Simulation summary

the reaction SiF3CH3* → CH3* + SiF3* on Si-terminated ZrSi2(021) (axes c < a < b) by RPBE//rev-vdW-DF2 => E_TS relative to the gas-phase reactant 1.93 eV
hydroxylated (-111) face of monoclinic-phase HfO2 with singly coordinated OH at 2.3 nm⁻² and bridging OH at 2.3 nm⁻², band of the torsion of OH bonded to Hf (mixed with the Hf-O stretch of OH bonded to Hf; one mode per cell) at the reacting site before the step O-H* + AlEt3 → O-AlEt2* + C2H6, 1.3 nm² cell by r2SCAN+rVV10 => proportion of the band due to the named motion 57 %